Calculated properties

PBEsol on r²SCAN geometries run on ruthenium monoaluminide (space group Pm-3m, cubic), point defect Sn_Al (remark: not checked against measurements) finished: dissolution energy of Sn with elemental bulk Sn and Al as reference states = 1.15 eV
r²SCAN+rVV10 on rescaled r²SCAN geometries run on copper dialuminide (space group I4/mcm, tetragonal), point defect F_i, most stable site, F next to 2 Al, F taken from F2 gas (remark: not checked against measurements) finished: solution energy without ZPE correction = -3.22 eV, solution energy E_sol with r²SCAN ZPE = -3.19 eV
PBE0-D3(BJ) on r²SCAN+rVV10 geometries run on Si30C10O55H30 supercell representing OSG (SiCOH) with 1 terminal methyl per 3 Si, one HF molecule, at one cell's lowest site, centred 2.34 Å from the nearest atom of the undisturbed glass, closest contact H to O 1.63 Å (remark: not checked against measurements; the glass is a bond-switching model) finished: binding energy of the dissolved species in the host (free gas as zero, negative if bound) = -0.51 eV
HSE06 on r²SCAN geometries run on an extra Al atom in porous organosilicate glass (SiCOH) with two methyl groups to three Si, charge 0, mean over cells' lowest sites (remark: not checked against measurements; the glass is a bond-switching model) finished: E_sol vs. isolated Al atom = -1.18 eV
PBEsol on r²SCAN geometries run on an extra Mg atom in organosilicate glass (SiCOH) with one methyl group to three Si, charge +1, Fermi level at mid-gap, mean over cells' lowest sites (remark: not checked against measurements; the glass is a bond-switching model) finished: dissolution energy relative to bulk Mg = 0.94 eV, E_sol vs. isolated Mg atom = -0.78 eV
PBEsol on r²SCAN geometries run on tantalum monocarbide (space group Fm-3m, cubic), point defect Ge_Ta (remark: not checked against measurements) finished: dissolution energy of Ge with elemental bulk Ge and Ta as reference states = 4.55 eV
PBEsol on r²SCAN geometries run on single Cu atom inserted into an amorphous SiCN:H network with 39 at.% H, charge 0, mean over cells' lowest sites (remark: not checked against measurements; the glass is a bond-switching model) finished: dissolution energy relative to bulk Cu = 2.02 eV, E_sol vs. isolated Cu atom = -2.05 eV
r²SCAN+rVV10 on rescaled r²SCAN geometries run on titanium monoaluminide (space group P4/mmm, tetragonal), C at a vacancy trap on the Ti sublattice, C next to 2 Al and 3 Ti, including the vacancy's formation, C taken from CH4 with release of H2, removed Ti referred to the pure element (remark: not checked against measurements; run without spin, though r2SCAN would give the crystal moments; a site further from the vacancy may bind it more) finished: solution energy without ZPE correction = 2.98 eV, solution energy E_sol with r²SCAN ZPE = 2.42 eV
r²SCAN+rVV10 run on Ta2O5 with an amorphous structure, one H2 molecule, at one cell's lowest site, centred 2.5 Å from the nearest atom of the undisturbed glass, closest contact H to O 2.18 Å (remark: not checked against measurements; a learned potential made the glass) finished: binding energy of the dissolved species in the host (free gas as zero, negative if bound) = -0.09 eV, ZPE correction to the solution energy = 0.11 eV
r²SCAN run on tantalum metal (space group Im-3m, cubic), C bound to a monovacancy, C next to 6 Ta, including the vacancy's formation, C taken from diamond (remark: not checked against measurements) finished: solution energy without ZPE correction = 1.38 eV
rev-vdW-DF2 on r²SCAN+rVV10 geometries run on BPSG with an atomic ratio B:P:Si = 3:2:14 (modeled as Si28B6P4O75), one H2O molecule, at one cell's lowest site, centred 1.93 Å from the nearest atom of the undisturbed glass, closest contact H to O 1.44 Å (remark: not checked against measurements; the glass is a bond-switching model) finished: binding energy of the dissolved species in the host (free gas as zero, negative if bound) = -0.54 eV
r²SCAN run on AlOs (space group Pm-3m, cubic), point defect Cl_i, most stable site, Cl next to 2 Al and 4 Os, Cl taken from HCl with release of H2 (remark: not checked against measurements) finished: solution energy without ZPE correction = 6.95 eV, ZPE-corrected solution energy = 6.97 eV
r²SCAN run on metallic rhodium (space group Fm-3m, cubic), point defect Ti_Rh (remark: not checked against measurements) finished: dissolution energy of Ti, referenced to bulk Ti = -2.63 eV
optB86b-vdW on r²SCAN geometries run on TaSi2 (space group P6222), Co on Si's site, rich limits set by the pure elements or spontaneous vacancies, ignoring other compounds (remark: not checked against measurements) finished: heat of solution of bulk cobalt at the Ta-rich limit = 0.18 eV, heat of solution of bulk cobalt at the Si-rich limit = 0.86 eV
r²SCAN+rVV10 run on OH-containing amorphous SiO2 (OH/Si molar ratio 1/6, cell composition Si36O75H6), one H2O molecule, at one cell's lowest site, centred 1.99 Å from the nearest atom of the undisturbed glass, closest contact O to H 1.74 Å (remark: not checked against measurements; the glass is a bond-switching model) finished: binding energy of the dissolved species in the host (free gas as zero, negative if bound) = -0.79 eV, ZPE correction to the solution energy = 0.12 eV
r²SCAN on r²SCAN+rVV10 geometries run on a-Si:H supercell of composition H12Si108 (hydrogen atomic fraction 10%), one CH4 molecule, at one cell's lowest site, centred 2.86 Å from the nearest atom of the undisturbed glass, closest contact H to Si 2.41 Å (remark: not checked against measurements; a learned potential made the glass) finished: binding energy of the dissolved species in the host (free gas as zero, negative if bound) = 1.03 eV